DFT results

formula & space group & system & experiment & functional & result \\
\hline
cesium hexafluorobromate (CsBrF6) & R-3 & -0.75% uniaxial strain parallel to [0001] & - & GW (G0W0 from PBEsol) & calculated lowest direct bandgap 7.079 eV \\
B20 manganese monosilicide & - & +1% (001) biaxial strain & unstrained MnSi (cubic B20, P213): ordered moment = 0.4 μB (for Mn, helimagnetic ordered state) & TPSS & D(E) averaged from about 0.2 eV below to about 0.2 eV above E_F 0.524 states/eV per atom; DOS spin polarization near E_F -67.35 %; maximum spin magnetic moment on a single atom 1.040 Bohr magnetons \\